1. CrMoO$_{6}$ (Pm): PET-OMAD-S+D3(BJ) (machine-learned potential) (remark: doubtful: the cell and its end members may not have kept one structure) alloy formation enthalpy from the Ama2 parent compounds CrO$_{3}$ and MoO$_{3}$ 6.448 meV per atom